Simulation summary

r²SCAN+rVV10 run on (100) BiCuSe2 surface (#62), Se-terminated, with Se and Bi beneath finished: displacement of surface selenium atoms away from the middle of the slab = 0.03 Å
r²SCAN+U run on (01-1) SrZnCr(PO4)2 surface (#2), terminated by 2 O, with O and Cr beneath finished: displacement of surface oxygen atoms away from the middle of the slab = 0.04 Å